Simulation summary

We ran PBE on In1 N7 Sc6 [No. 71] (ε_[010] = -4.5%, uniaxial) and found that its maximum first-shell bond length around indium is 2.387 angstrom and its mean strain normal to the load axis is 1.226 %. When As1 B1 In1 P1 [No. 31] (-1.6% (001) biaxial strain) is calculated with PBEsol, the maximum first-shell bond length around indium is 2.607 angstrom and the strain along the (001) plane normal is 1.313 %. When Al2 As2 In1 Sb1 [No. 44] (ε_[001] = -3%, uniaxial) is calculated with r2SCAN, the maximum first-shell bond length around indium is 2.757 angstrom and the mean strain normal to the load axis is 1.030 %. We ran r2SCAN on ScCu2InO4 [C2/m] (-0.75% uniaxial strain along [001]) and found that its maximum first-shell bond length around indium is 2.188 angstrom and its mean strain normal to the load axis is 0.180 %. When In1 N4 Sc2 Y1 [No. 25] is calculated with PBE, the maximum first-shell bond length around indium is 2.439 angstrom. When Al1 As3 In2 [No. 6] (ε_[100] = -1.2%, uniaxial) is calculated with r2SCAN, the maximum first-shell bond length around indium is 2.647 angstrom and the mean strain normal to the load axis is 0.321 %.